aqueous Ga-P scission with HF as the etching species (Ga(OH)2(H2O)-PH2 cluster for GaP), direct reaction in 1 M etchant without forming an adduct, 3 extra explicit solvent waters / LC-ωPBE-D3(BJ)/SMD//B3LYP-D4 (remark: this method missed its lab check; the change with temperature is unreliable; the metal has fewer neighbors than in many solids, so may react far more easily than its film; the metal may hold too few waters; ωB97M-V's barriers on metals are below measured ones) / log10 of the Eyring rate per bond in s⁻¹ (80 °C, 1 mol/L of etchant): 3.9
the aqueous cleavage of the W-O bond of WO2(OH)-OWO2OH (a cluster model of WO3) by HF with H3O⁺, 3 further explicit waters, etchant at 1 mol/L, its parts already together, a path on which the metal first binds the new group / PBE0-D3(BJ)/SMD//B3LYP-D4 (remark: this method missed its lab check; rough, as its top isn't a saddle; the metal has fewer neighbors than in many solids, so may react far more easily than its film; the metal may hold too few waters; ωB97M-V's barriers on metals are below measured ones; forms with a further bridge, which can be much lower, were left out) / log10 of the Eyring rate per bond in s⁻¹ (25 °C, 1 mol/L of preassociated etchant): 5.1
Ti–O bond cleavage in Ti(OH)F2-OTi(OH)3 (a cluster model of TiO2) by HF2⁻ in aqueous solution, 3 additional explicit H₂O, etchant at 1 mol L⁻¹, path starting with binding of the new group at the metal center / ωB97M-V/C-PCM//B3LYP-D4 (remark: this method missed its lab check; the change with temperature is unreliable; the metal has fewer neighbors than in many solids, so may react far more easily than its film; the metal may hold too few waters; ωB97M-V's barriers on metals are below measured ones; forms with a further bridge, which can be much lower, were left out) / log10 of the Eyring rate per bond in s⁻¹ (80 °C, 1 mol/L of etchant): 1.9
HF2⁻ attack on SiH(OSiH3)2–OSiH3 (molecular model of HSQ) in water with cleavage of the Si–O bond, 3 additional explicit water molecules, 1 M etchant, associative mechanism / r²SCAN-D4/SMD//B3LYP-D4 (remark: this method missed its lab check; the change with temperature is unreliable) / log10 of the Eyring rate per bond in s⁻¹ (80 °C, 1 mol/L of etchant): 4.5
F⁻ attack on a Sc(OH)F(H2O)-OSc(OH)2(H2O) cluster representing Sc2O3 with Sc–O bond rupture in aqueous medium, 3 additional explicit H₂O, etchant at 1 mol L⁻¹, path starting with binding of the new group at the metal center / LC-ωPBE-D3(BJ)/SMD//B3LYP-D4 (remark: this method missed its lab check; the change with temperature is unreliable; the metal has fewer neighbors than in many solids, so may react far more easily than its film; the metal may hold too few waters; ωB97M-V's barriers on metals are below measured ones; forms with a further bridge, which can be much lower, were left out) / log10 of the Eyring rate per bond in s⁻¹ (80 °C, 1 mol/L of etchant): 6.8
BF2-OSi(OH)3 + H2F3⁻ reaction in water (B–O cleavage, borosilicate glass cluster model), 3 additional explicit water molecules, 1 M etchant, associative mechanism / r²SCAN-D4/SMD//B3LYP-D4 (remark: this method missed its lab check; the change with temperature is unreliable) / log10 of the Eyring rate per bond in s⁻¹ (80 °C, 1 mol/L of etchant): -1.0
GeH(SiH3)2-H + CH3CO3H + HF in water, oxidation at the Ge-H bond (cluster model of SiGe), one-step oxidation mechanism, with 3 additional explicit waters, etchant as a preformed complex at 1 M / LC-ωPBE-D3(BJ)/SMD//B3LYP-D4 (remark: this method missed its lab check; the change with temperature is unreliable; B3LYP-D4 and ωB97M-V disagree, so the saddle may be misplaced; ωB97M-V's barriers for Ge and SiGe are far above those from measured etch rates) / log10 of the Eyring rate per bond in s⁻¹ (80 °C, 1 mol/L of preassociated etchant): -9.8
the aqueous cleavage of the Si-N bond of Si(CH3)3-NHSiH3 (a cluster model of SiCN) by HF with HCl, 3 further explicit waters, etchant at 1 mol/L, its parts already together, direct path with no adduct / r²SCAN-D4/SMD//B3LYP-D4 (remark: this method missed its lab check; the change with temperature is unreliable; ωB97M-V's Si-N barriers are far below those from measured etch rates) / log10 of the Eyring rate per bond in s⁻¹ (80 °C, 1 mol/L of preassociated etchant): 7.0
Ge–Si bond cleavage in Ge(SiH3)(OH)2-SiH3 (a cluster model of SiGe) by OH⁻ in aqueous solution, without additional explicit water molecules, etchant 1 mol L⁻¹, associative route / DLPNO-CCSD(T)/CBS//B3LYP-D4 plus ωB97M-V/SMD solvation (remark: this method missed its lab check; the change with temperature is unreliable; with so few waters the barrier may be far off; ωB97M-V's barriers for Ge and SiGe are far above those from measured etch rates) / log10 of the Eyring rate per bond in s⁻¹ (80 °C, 1 mol/L of etchant): 3.8
aqueous reaction of OH⁻ and N(CH3)4⁺ with Si(NH2)2(OH)-NH2 (a model cluster for Si3N4) that breaks the Si–N bond, 3 extra explicit H2O, [preassociated etchant] = 1 M, associative mechanism / ωB97M-V/C-PCM//B3LYP-D4 (remark: this method missed its lab check; the change with temperature is unreliable; ωB97M-V's Si-N barriers are far below those from measured etch rates) / log10 of the Eyring rate per bond in s⁻¹ (80 °C, 1 mol/L of preassociated etchant): 2.4
the aqueous cleavage of the Si-N bond of Si(NH2)2(OH)-NHSiH3 (a cluster model of silicon nitride) by F⁻, 2 further explicit waters, etchant at 1 mol/L, associative path / r²SCAN-D4/SMD//B3LYP-D4 (remark: this method missed its lab check; the change with temperature is unreliable; ωB97M-V's Si-N barriers are far below those from measured etch rates) / log10 of the Eyring rate per bond in s⁻¹ (80 °C, 1 mol/L of etchant): 3.6
cleavage of the Ge–Ge bond in GeH2(GeH3)-GeH3 (Ge cluster model) by F⁻ in aqueous solution, +1 explicit H2O, [etchant] = 1 M, direct attack, no adduct formed / PBE0-D3(BJ)/SMD//B3LYP-D4 (remark: this method missed its lab check; the change with temperature is unreliable; with so few waters the barrier may be far off; ωB97M-V's barriers for Ge and SiGe are far above those from measured etch rates) / log10 of the Eyring rate per bond in s⁻¹ (80 °C, 1 mol/L of etchant): -7.0
aqueous oxidation of the Si-P bond of Si(OH)3-PH2 (a cluster model of phosphorus-doped silicon) by HO2⁻, 1 M etchant, +3 explicit H2O, multi-step oxidation / DLPNO-CCSD(T)/CBS//B3LYP-D4 plus ωB97M-V/SMD solvation (remark: this method missed its lab check; the change with temperature is unreliable) / log10 of the Eyring rate per bond in s⁻¹ (80 °C, 1 mol/L of etchant): 6.7
Si–O bond cleavage in SiF3-OSi(OH)3 (a cluster model of SiO2) by OH⁻ in aqueous solution, 6 additional explicit water molecules, 1 M etchant, associative mechanism / LC-ωPBE-D3(BJ)/SMD//B3LYP-D4 (remark: this method missed its lab check; the change with temperature is unreliable) / log10 of the Eyring rate per bond in s⁻¹ (80 °C, 1 mol/L of etchant): 4.9
the aqueous cleavage of the Si-O bond of Si(OH)2F-OSi(OH)3 (a cluster model of SiO2) by HF, no further explicit waters, etchant at 1 mol/L, associative path / LC-ωPBE-D3(BJ)/SMD//B3LYP-D4 (remark: this method missed its lab check; the change with temperature is unreliable) / log10 of the Eyring rate per bond in s⁻¹ (80 °C, 1 mol/L of etchant): -2.2
the aqueous cleavage of the Si-O bond of Si(C(CH3)3)(OH)2-OSiH3 (a cluster model of a low-k film or a silane's monolayer) by water (helped by H3PO4), 3 further explicit waters, etchant at 1 mol/L, associative path / r²SCAN-D4/SMD//B3LYP-D4 (remark: this method missed its lab check; the change with temperature is unreliable) / log10 of the Eyring rate per bond in s⁻¹ (80 °C, 1 mol/L of etchant): -6.0 / log10 of the Eyring rate per bond in s⁻¹ (160 °C, 1 mol/L of etchant): -4.5
Si–H bond cleavage in the silicon cluster model Si(SiH3)2(OH)-H by NH2O⁻ in aqueous solution, 3 additional explicit water molecules, 1 M etchant, associative mechanism / PBE0-D3(BJ)/SMD//B3LYP-D4 (remark: this method missed its lab check; the change with temperature is unreliable) / log10 of the Eyring rate per bond in s⁻¹ (80 °C, 1 mol/L of etchant): 4.5
H2SO5-induced oxidation in water of the Ge–Si linkage in a Ge(SiH3)2(OH)–SiH3 cluster representing SiGe, one-step oxidation mechanism, with 3 additional explicit waters, etchant as a preformed complex at 1 M / ωB97M-V/C-PCM//B3LYP-D4 (remark: this method missed its lab check; the change with temperature is unreliable; ωB97M-V's barriers for Ge and SiGe are far above those from measured etch rates) / log10 of the Eyring rate per bond in s⁻¹ (80 °C, 1 mol/L of preassociated etchant): -1.0 / log10 of the Eyring rate per bond in s⁻¹ (130 °C, 1 mol/L of preassociated etchant): -0.5
the aqueous cleavage of the Si-Si bond of SiH(OH)2-SiH3 (a cluster model of silicon) by F⁻ with NH4⁺, 3 further explicit waters, etchant at 1 mol/L, its parts already together, associative path / LC-ωPBE-D3(BJ)/SMD//B3LYP-D4 (remark: this method missed its lab check; the change with temperature is unreliable) / log10 of the Eyring rate per bond in s⁻¹ (80 °C, 1 mol/L of preassociated etchant): 1.1
Si-C bond breaking by H3PO4 in the water-solvated Si(OH)F2-CH3 cluster model of a low-permittivity organosilicate, 3 additional explicit water molecules, 1 M etchant, associative mechanism / r²SCAN-D4/SMD//B3LYP-D4 (remark: this method missed its lab check; the change with temperature is unreliable) / log10 of the Eyring rate per bond in s⁻¹ (80 °C, 1 mol/L of etchant): -10.4 / log10 of the Eyring rate per bond in s⁻¹ (160 °C, 1 mol/L of etchant): -8.2
the aqueous oxidation of the Ge-H bond of Ge(SiH3)2(OH)-H (a cluster model of SiGe) by HO2⁻, 3 further explicit waters, etchant at 1 mol/L, one-step oxidation / PBE0-D3(BJ)/SMD//B3LYP-D4 (remark: this method missed its lab check; the change with temperature is unreliable; ωB97M-V's barriers for Ge and SiGe are far above those from measured etch rates) / log10 of the Eyring rate per bond in s⁻¹ (80 °C, 1 mol/L of etchant): -2.9
aqueous cleavage of the Sn-O bond of Sn(CH3)(OH)2-OSn(OH)2CH3 (a cluster model of a tin-oxo resist) by HF2⁻ with NH4⁺, with 3 extra waters treated explicitly, 1 mol L⁻¹ preassembled etchant, metal first coordinates the incoming group / ωB97M-V/C-PCM//B3LYP-D4 (remark: this method missed its lab check; the change with temperature is unreliable; the metal has fewer neighbors than in many solids, so may react far more easily than its film; the metal may hold too few waters; ωB97M-V's barriers on metals are below measured ones; forms with a further bridge, which can be much lower, were left out) / log10 of the Eyring rate per bond in s⁻¹ (80 °C, 1 mol/L of preassociated etchant): 7.7
aqueous-phase hydrolysis of the Ge-Si linkage by water in the Ge(SiH3)(OH)F-SiH3 cluster representing SiGe, associative reaction in pure water with 3 more waters included explicitly / PBE0-D3(BJ)/SMD//B3LYP-D4 (remark: this method missed its lab check; the change with temperature is unreliable; ωB97M-V's barriers for Ge and SiGe are far above those from measured etch rates) / log10 of the Eyring rate per bond in s⁻¹ (80 °C, in pure water): -10.8 / log10 of the Eyring rate per bond in s⁻¹ (160 °C, in pure water): -8.0
hydrolytic scission, facilitated by aqueous H3PO4, of the silicon–nitrogen bond in SiH(NH2)2-NHSiH3 (a cluster representing hydrogen-rich nitride or polysilazane), 3 additional explicit water molecules, 1 M etchant, associative mechanism / LC-ωPBE-D3(BJ)/SMD//B3LYP-D4 (remark: this method missed its lab check; the change with temperature is unreliable; probably overstates the barrier, as another protonated group would leave first; another of the molecules may react from a side branch more easily; ωB97M-V's Si-N barriers are far below those from measured etch rates) / log10 of the Eyring rate per bond in s⁻¹ (80 °C, 1 mol/L of etchant): 5.0 / log10 of the Eyring rate per bond in s⁻¹ (160 °C, 1 mol/L of etchant): 6.2
wet-chemical oxidation of the Ge-Ge bond in a Ge(OH)2F-GeH3 cluster representing germanium by aqueous PAA (peracetic acid), 1 M etchant, +3 explicit H2O, multi-step oxidation / ωB97M-V/C-PCM//B3LYP-D4 (remark: this method missed its lab check; the change with temperature is unreliable; probably too high, as this functional overestimates saddles with a long O-O bond; ωB97M-V's barriers for Ge and SiGe are far above those from measured etch rates) / log10 of the Eyring rate per bond in s⁻¹ (80 °C, 1 mol/L of etchant): -3.7
aqueous cleavage of the Si-C bond of SiF3-C≡CH (a cluster model of a low-k film, as made or after a plasma) by acid hydrolysis with H3O⁺, 3 additional explicit water molecules, 1 M etchant, associative mechanism / LC-ωPBE-D3(BJ)/SMD//B3LYP-D4 (remark: this method missed its lab check; the change with temperature is unreliable; probably too high, as the hydronium must stay beside the bond) / log10 of the Eyring rate per bond in s⁻¹ (80 °C, 1 mol/L of etchant): -7.6 / log10 of the Eyring rate per bond in s⁻¹ (160 °C, 1 mol/L of etchant): -5.7
H2O2/HF oxidation of the Ge-Ge bond in Ge(GeH3)2(OH)-GeH3, a cluster model of germanium, in water, +3 explicit H2O, [preassociated etchant] = 1 M, stepwise oxidation / LC-ωPBE-D3(BJ)/SMD//B3LYP-D4 (remark: this method missed its lab check; the change with temperature is unreliable; ωB97M-V's barriers for Ge and SiGe are far above those from measured etch rates) / log10 of the Eyring rate per bond in s⁻¹ (80 °C, 1 mol/L of preassociated etchant): -11.6
Si–N bond cleavage in Si(CH2SiH3)(OH)2-NHSiH3 (SiCN cluster model) by HO2⁻ in aqueous solution with the anion's O–O bond left intact, 3 additional explicit water molecules, 1 M etchant, associative mechanism / PBE0-D3(BJ)/SMD//B3LYP-D4 (remark: this method missed its lab check; the change with temperature is unreliable; ωB97M-V's Si-N barriers are far below those from measured etch rates) / log10 of the Eyring rate per bond in s⁻¹ (80 °C, 1 mol/L of etchant): 3.5
aqueous Ga-N scission with HBr as the etching species (GaCl2(H2O)-NH2 cluster for GaN), with 3 extra waters treated explicitly, 1 mol L⁻¹ preassembled etchant, metal first coordinates the incoming group / ωB97M-V/SMD//B3LYP-D4 (remark: this method missed its lab check; the metal has fewer neighbors than in many solids, so may react far more easily than its film; the metal may hold too few waters; ωB97M-V's barriers on metals are below measured ones) / log10 of the Eyring rate per bond in s⁻¹ (25 °C, 1 mol/L of preassociated etchant): 4.4
Si–N bond cleavage in Si(CH3)2(NH2)-NHSiH3 (a cluster model of SiCN) by H2F3⁻ in aqueous solution, 3 additional explicit water molecules, 1 M etchant, associative mechanism / r²SCAN-D4/SMD//B3LYP-D4 (remark: this method missed its lab check; the change with temperature is unreliable; probably overstates the barrier, as another protonated group would leave first; ωB97M-V's Si-N barriers are far below those from measured etch rates) / log10 of the Eyring rate per bond in s⁻¹ (80 °C, 1 mol/L of etchant): 6.3
aqueous cleavage of the Si-N bond of Si(OPO(OH)2)(OH)2-NHSiH3 (a cluster model of nitride in phosphoric acid) by H3PO4 with H3O⁺, 3 extra explicit H2O, [preassociated etchant] = 1 M, associative mechanism / LC-ωPBE-D3(BJ)/SMD//B3LYP-D4 (remark: this method missed its lab check; the change with temperature is unreliable; ωB97M-V's Si-N barriers are far below those from measured etch rates) / log10 of the Eyring rate per bond in s⁻¹ (80 °C, 1 mol/L of preassociated etchant): 8.3 / log10 of the Eyring rate per bond in s⁻¹ (160 °C, 1 mol/L of preassociated etchant): 7.9
hydrolysis of the Si-Si bond in SiH2(SiH3)-SiH3 (a cluster model of silicon) in aqueous solution, +2 explicit H2O, pure H2O, direct, no adduct / r²SCAN-D4/SMD//B3LYP-D4 (remark: this method missed its lab check; the change with temperature is unreliable) / log10 of the Eyring rate per bond in s⁻¹ (80 °C, in pure water): -9.6 / log10 of the Eyring rate per bond in s⁻¹ (160 °C, in pure water): -6.9